Calculated properties

[r²SCAN] Ba2Pt6GaSn [C2/m]: imaginary dielectric function ε2 (interband only) at 0.5 eV = 50, imaginary dielectric function ε2 (interband only) at 0.75 eV = 35, imaginary dielectric function ε2 (interband only) at 1 eV = 23, imaginary dielectric function ε2 (interband only) at 1.25 eV = 22, imaginary dielectric function ε2 (interband only) at 1.5 eV = 21, imaginary dielectric function ε2 (interband only) at 2 eV = 20
[r2SCAN+rVV10] K2BaCdAs2 [Pmc2_1]: EFG Vzz (Ba) = 6.97 ×10²¹ V/m², EFG asymmetry parameter η at the Ba site = 0.09, unsigned quadrupole coupling constant (QCC) of Ba = 39.8 MHz, highest pure quadrupole resonance frequency of barium = 19.9 MHz, EFG Vzz (Cd) = -5.35 ×10²¹ V/m², EFG asymmetry parameter η at the Cd site = 0.54
[r²SCAN] La4RuSn2 [C2/m]: plasma frequency = 2.28 eV, root-mean-square Fermi velocity = 3.08 ×10⁵ m/s, product of resistivity and mean free path = 31.3 ×10⁻¹⁶ Ω m², minimum plasma energy ħω_p = 2.02 eV, maximum plasma energy ħω_p = 2.66 eV, ρλ along the most favorable axis = 25.0 ×10⁻¹⁶ Ω m²
[HSE] Ag2Pd3Te8 [C2/m]: computed band gap = 0.0 eV
[r²SCAN] La2Pd2Ga [P4/mbm]: width of the photon-energy range with hyperbolic dispersion = 0.00 eV, average imaginary part of the interband relative permittivity (800–2500 nm) = 38
[r²SCAN] Ca4Au3Al [Pmm2]: imaginary dielectric function ε2 (interband only) at 3 eV = 6.2, imaginary dielectric function ε2 (interband only) at 5 eV = 4.5
[r²SCAN] Na2CeAg2S4 [C2/m]: computed direct gap Eg^dir = 0.75 eV
[r²SCAN] VS2 [I-4m2]: magnetization = 0.21 T, spin polarisation at the Fermi level = 100 %